We ran r2SCAN on Ga2NAs [P3m1] (+1.5% biaxial strain in the (11-20) plane, other dimensions held) and found that its calculated band gap is 0.00 eV. We ran PBEsol on CdHfO3 [R-3] (on the lattice of MgHfO3) (remark: without LO-TO splitting) and found that its highest zone-center phonon is 740 cm-1. When LaSc2Ga3 [No. 123] (-1.6% (001) biaxial strain) is calculated with PBEsol, the volume is 20.1 Å³/atom. When platinum disulfide [No. 186] (+1.6% (0001) biaxial strain) is calculated with r²SCAN+D3(BJ), the lattice constant a is 3.594 Å, the lattice constant c is 10.40 Å, the density is 7.404 g/cm³, the mean distance to the nearest neighbour is 2.398 Å, the shortest distance from S to its first shell of neighbours is 2.397 Å and the longest distance from S to its first shell of neighbours is 2.399 Å. In experiments on unstrained PtS2 (P-3m1), the density is 7.66 g/cm³ (298 K). When ordered Sn0.5Ge0.125Si0.375 [No. 160] is calculated with r2SCAN, the formation energy is 0.20 eV/atom. We ran HSE06 on PtInF6 [No. 12] (remark: doubtful: the average over energy may be far from the value at the Fermi level itself, and can even change the other way) and found that its density of states within about 0.2 eV of the Fermi level is 0.532 states/eV per atom. When VMoTaO6 [No. 102] is calculated with r²SCAN+rVV10 (remark: not the ground state), the density of states within about 0.4 eV of the Fermi level is 0.326 states/eV per atom, the spin polarisation near the Fermi level is 99.96 % and the largest spin moment on one atom is 1.611 μB. We ran HSE06 on Ta4FeCo [No. 97] and found that its calculated band gap is 0.00 eV. When BaSr2Te3 [No. 164] is calculated with PBEsol, the bulk modulus is 34 GPa. When Ca4As2HI [R-3m] is calculated with MS-B86bl, the formation energy is -1.11 eV/atom. When MgBi2HfO6 [No. 146] (+4.5% [11-20]/[0001] shear strain) is calculated with r2SCAN (remark: without LO-TO splitting), the highest zone-center phonon is 699 cm-1. When CdSnGeZnSe4 [No. 6] is calculated with r2SCAN, the lowest optical phonon at the zone centre (negative if imaginary) is 44.42 cm⁻¹.